Simulation summary

non-crystalline ZrO2 layer over a non-crystalline Al2O3 underlayer, Al atom (bonded to 1 H at 1.64 Å and 4 O at 1.82 to 1.92 Å; bonded to the added H; 2.5 Å into the amorphous Al2O3 from the interface) at interstitial H (charge -1; 3.1 Å into the amorphous Al2O3 from the interface) in a stack by HSE06 (remark: one small model of the interface; includes a wider rearrangement of the stack) → ground-state intrinsic atomic orbital (IAO) charge on the aluminum atom 1.11 e